DFT results

Crystal	Symmetry	Functional	Fermi-level density of states [per eV per atom]
Ce6 Co1 Pu1 Tl2	Fm-3m	r²SCAN	1.25